Calculated properties

GGA-PBEsol gives SnSi2GeO8 (space group C2) a K0 of 14 GPa.
MACE-MPA-0+D3(BJ) (machine-learned potential) gives Bi3Sb3Se4Te5 (space group Cm) a K0 of 33 GPa.
r²SCAN+D3(BJ)-ATM gives Li3Al2GaO6 (space group C2/m) a K0 of 155 GPa.
MACE-MPA-0+D3(BJ) (machine-learned potential) gives SnHfGeSiO8 (space group Pm) a K0 of 214 GPa.
PET-OMat-S (machine-learned potential) predicts that PtNiGeSi (space group Pmn2_1) has a K0 of 147 GPa.
GGA-PBEsol gives K4AgAuSbAs (space group Cm) a K0 of 21 GPa.
GFN1-xTB (tight binding) predicts that In3PAs2 (space group Imm2) has a K0 of 58 GPa.
MACE-MPA-0 (machine-learned potential) predicts that RhCoPt2 (space group C2/m) has a K0 of 246 GPa.